Formula & Symmetry & Functional & Calculated band gap [eV] \\
\hline
Mg3Si6P8 & P4332, No. 212 & HSE06 & 2.7 \\